At the r2SCAN level, Ni$_5$SrAs$_3$ (Cmcm) shows an electrons per atom (filled shells, Ni 3d) of 8.9, a band centre from the Fermi level (filled shells, Ni 3d) of -2.12 eV, an electrons per atom (filled shells, As 4s) of 1.7, a band centre from the Fermi level (filled shells, As 4s) of -12.34 eV, an electrons per atom (filled shells, As 4p) of 4.0 and a band centre from the Fermi level (filled shells, As 4p) of -4.69 eV.

At the r2SCAN+U level, GaNiO$_3$ (P$\bar{1}$) shows an elastic constant (C45) of -6.7 GPa, an elastic constant (C46) of 6.0 GPa and an elastic constant (C56) of -9.5 GPa.

At the r2SCAN level, Ba2Zn4Ga3Sn (P-4m2) shows a mean Bader basin volume (Ba) of 26.4 Å³, a mean Bader basin volume (Zn) of 19.6 Å³, a mean Bader basin volume (Ga) of 22.9 Å³ and a mean Bader basin volume (Sn) of 27.9 Å³.

At the r2SCAN+rVV10 level, CeRbTeCl$_2$ (Cmcm) shows an electron effective mass of 0.59 m_e.

According to r2SCAN, Ir$_3$Co$_5$La$_{16}$ (Cm) has a nearest neighbours (La–Co) of 2.59 Å and a nearest neighbours (La–Ir) of 2.84 Å.

According to r2SCAN, TaCoP (P21/m) has a resistivity times mean free path along worst axis of 27.8 ×10⁻¹⁶ Ω m² and a spin polarisation of current of 23 %.

According to r2SCAN+rVV10, SnSr$_2$Cs$_3$Br$_9$ (P$\bar{3}$m1) has a mean Bader basin volume (Cs) of 45.2 Å³, a mean Bader basin volume (Sr) of 18.4 Å³, a mean Bader basin volume (Sn) of 21.9 Å³ and a mean Bader basin volume (Br) of 45.2 Å³.

According to r2SCAN+U, Pt$_2$NiO$_6$ (P$\bar{3}$1m) has a permittivity at 633 nm (ε1) of 5.0 and a permittivity at 633 nm (ε2) of 3.1.

At the r2SCAN+rVV10 level, La6SbTe5 (C2/m) shows a formation energy of -1.81 eV/atom.

At the r2SCAN level, Zn$_2$SrBa$_2$ (Cmmm) shows an elastic constant (C44) of 10.6 GPa, an elastic constant (C55) of 6.2 GPa and an elastic constant (C66) of 11.4 GPa.

At the r2SCAN level, Y2FeRhGa4 (Amm2) shows an elastic constant (C11) of 166 GPa, an elastic constant (C12) of 93.6 GPa, an elastic constant (C13) of 49.1 GPa, an elastic constant (C22) of 178 GPa, an elastic constant (C23) of 68.7 GPa and an elastic constant (C33) of 158 GPa.

At the HSE06 level, C$_6$H$_8$ClNO$_3$ (P2$_1$/c) shows a theoretical least direct gap of 4.20 eV and a theoretical band gap with spin-orbit coupling of 4.16 eV.

According to r2SCAN, Rh$_4$Zr$_3$Ge$_2$Si$_2$ (Immm) has a unscreened plasma energy of free electrons of 3.16 eV, a least unscreened plasma energy over polarisations of 2.43 eV, a lowest plasmon of 19.41 eV, a sunlight absorbed by an opaque piece of 46 %, a daylight through a 10 nm film of 20 % and a width of hyperbolic range of 0.00 eV.

At the r2SCAN level, PtRhCaSi$_2$ (I$\bar{4}$m2) shows a nearest neighbours (Pt–Si) of 2.42 Å, a nearest neighbours (Rh–Si) of 2.42 Å and a nearest neighbours (Ca–Si) of 3.13 Å.

At the HSE06 level, ruthenium tetroxide (C2/c) shows a theoretical least direct gap of 3.62 eV and a theoretical band gap with spin-orbit coupling of 3.54 eV.

At the r2SCAN level, La5AlSi2O13 (Pm) shows an elastic constant (C46) of -0.6 GPa.